PbGe3O8 (P2); MACE-MPA-0 (machine-learned potential); compression modulus: 183 GPa
Sc3Y5As7P (R3m); HSE06; computed bandgap energy: 0.00 eV